Simulation summary

We ran r2SCAN on r2SCAN+rVV10 geometries on a surface O atom (bonded to 3 Al, and to Si of the adsorbate; 0.1 Å below the adsorbate-free surface's top heavy atom; one of 2 alike) beside the adsorbed product of the step SiH3* → SiH2* + H* (earlier: SiH3(NiPr2) dissociates at its bond to NiPr2) on bare alpha-Al2O3 (0001) (areal coverage of 0.73 per square nanometer) (remark: the product may have lower forms) and found that its ground-state Bader charge of O is -1.68 e, its QTAIM charge of O in the presence of the core hole, including the hole's charge is -0.98 e and its CLS_max − CLS_min for O 1s over like atoms (initial state) is 0.35 eV.
We ran r2SCAN+rVV10//rev-vdW-DF2 on the reaction Co(acac)3* → Co(CH3C(O)CHC(CH2)O)(acac)2* + H* on Si-terminated CoSi2(111) precovered with 4.0 I per nm² (1.49 nm² cell, acac: acetylacetonate) (remark: the same calculation in rev-vdW-DF2 missed its lab check on clean surfaces' barriers) and found that its activation energy (Ea) relative to the adsorbed reactant state is 1.62 eV and its apparent activation energy relative to the gas-phase reactant is 0.49 eV.
We ran TASK on an Hf2=O• dangling bond near the a-HfO2/1L MoS2 interface (a-HfO2 side of interface 2, d = 1.4 Å) (remark: one site in one model; one charge is only metastable; the same calculation in HSE06 missed its lab check) and found that its ε(+1/0) − E_VBM (monolayer MoS2) is -0.37 eV.
We ran optB88-vdW on rev-vdW-DF2 geometries on an ordered monolayer of the thiol C7H8S (R-SH → RS* + ½ H2, R = benzyl) on (111) face of bare aluminum (4.84 × 10¹⁴ molecules/cm², 2 per cell) (remark: this kind of calculation missed its lab check; such changes were mostly too negative; noisy by about 0.05 eV; a thicker slab binds a little more weakly) and found that its coating-induced work function change is -0.70 eV.
We ran PBEsol on r2SCAN geometries on substitutional cobalt on the nickel site (CoNi) in Ni3Si (nickel silicide) in Pm-3m and found that its magnetic moment on the Co atom is 0 μB.
When the first transition state (TS1) of aqueous Si–N bond cleavage by H2O, assisted by NH3, in the Si(NH2)F2-NHSiH3 cluster model of silicon nitride (3 further explicit waters, etchant at 1 mol/L, associative path; at this point: Si-O forms and H transfer) is calculated with B3LYP-D4/C-PCM, the Si-N bond distance (bond to the leaving group) is 1.691 angstrom, the imag. freq. (abs. value) is 42 cm-1, the silicon–oxygen separation along the forming bond is 2.753 angstrom and the bond angle between the attacking and departing groups is 77 deg.
When the etch step (*Ge)SiBr3 + H2O(g) → *GeH + SiBr3(OH)(g) (H2O breaking the last Si-Ge back bond) on Ge(111) with a monolayer of H (one on each outermost Ge atom) (1.25 nm² surface cell) is calculated with r2SCAN+rVV10, the newly formed Ge–H bond distance in the product state is 1.54 angstrom.
When substitutional technetium on the titanium site (TcTi) in tetragonal TiSrO3 (charge +2, spin 1/2, about C1 symmetry, nucleus: Ti with 6 O at 1.89 to 2.01 Å, 3.94 Å from the atom with the most spin) is calculated with HSE06 (remark: not checked against measurements; some of the distortion may be the host's own), the e²qQ/h of ⁴⁷Ti is 11.9 MHz and the electric field gradient asymmetry parameter is 0.74.
We ran HISS on a fluorine–magnesium defect pair (F_i–Mg_Zn) in InGaZnO4 (indium gallium zinc oxide) in P2/m (no cation disorder, net spin moment per supercell 1 μB in charge state 0 and 0 μB in charge state -1) (remark: the same atoms are lower as another defect; such values missed their lab check) and found that its luminescence band width at 0 K for capture of an electron by the defect with charge 0 is 0.49 eV.
We ran HISS on a fluorine–scandium defect pair (F_i–Sc_Ga) in α-GaN (total magnetic moment 1 μB for q = 0 and 0 μB for q = -1) (remark: one charge is never the lowest (negative U); one vibration describes it poorly; from an extrapolated curve; such values missed their lab check) and found that its dimensionless Huang–Rhys coupling constant S for the defect relaxing in charge state 0 from its charge -1 geometry is 51.
When Al on La's site next to Ge on La's site in hexagonal La2O3 in P-3m1 (charge 0, spin 1/2, about C1 symmetry, nucleus: O with 5 La at 2.46 to 2.87 Å, 2.96 Å from the atom with the most spin) is calculated with r2SCAN on HSE06 geometries (remark: this charge is never the stable one), the CQ(¹⁷O) is 0.79 MHz and the N↑ − N↓ in the atom's Voronoi cell is 0.056 electrons.
When AlH2(iPr-amd) adsorbed on Al-terminated NiAl(100) (iPr-amd: N,N'-diisopropylacetamidinate) is calculated with detailed balance with unit sticking on optB88-vdW//rev-vdW-DF2 (remark: the same calculation in rev-vdW-DF2 missed its lab check on binding energies; some starts fell apart, so it may be short-lived), the log10(kd/s⁻¹) for desorption at 200 °C is -12.5, the log10(kd/s⁻¹) for desorption at 300 °C is -6.7 and the log10(kd/s⁻¹) for desorption at 400 °C is -2.6.
When a zirconium–fluorine defect pair (ZrHf–FO) in monoclinic HfO2 (charge 0, spin 1/2, on the O site with 3 Hf at a mean 2.08 Å, about C1 symmetry, nucleus: F with 2 Hf at 2.10 to 2.25 Å and 1 Zr at 2.22 Å, part of the defect, 2.22 Å from the atom with the most spin) is calculated with r2SCAN on HSE06 geometries, the N↑ − N↓ in the atom's Voronoi cell is 0.048 electrons.
We ran binary-encounter-Bethe (BEB) theory on G0W0 levels//ωB97X-D3(BJ) on gaseous SiCpMe (name: (cyclopentadienyl)(methyl)silicon) (remark: not checked against measurements) and found that its total ionization cross section at an incident electron energy of 10 eV is 0.873 Å², its total ionization cross section at an incident electron energy of 12 eV is 2.14 Å², its total ionization cross section at an incident electron energy of 15 eV is 4.44 Å², its total ionization cross section at an incident electron energy of 20 eV is 8.79 Å², its total ionization cross section at an incident electron energy of 30 eV is 14.7 Å² and its total ionization cross section at an incident electron energy of 50 eV is 19.0 Å².
We ran DD-r2SCAN on a vacancy–tin defect pair (VO–SnGa) in monoclinic Ga2O3 (Ga site of CN 6 (mean Ga–O 2.00 Å) plus O site of CN 4 (mean O–Ga 2.01 Å), net spin 1 μB at charge +2, 0 μB at charge +1, metastable at charges +2 and +1) (remark: one charge is never the lowest (negative U); the pair isn't bound at some charges) and found that its configuration-coordinate difference ΔQ between the q = +2 and q = +1 equilibrium geometries is 4.14 amu^½ Å and its largest shift in atomic position between the relaxed +2 and +1 charge states is 0.33 angstrom.
We ran PBEsol on rescaled r2SCAN geometries on a freestanding (111) thin film (t = 3.08 nm) of Rh in Fm-3m (14 atomic layers thick, top surface covered by an ordered hydrogen overlayer at 8 atoms nm⁻²) (remark: not checked against measurements) and found that its surface binding energy per adsorbed H atom with respect to ½ H2 (negative if favourable, not ZPE-corrected) is -0.71 eV.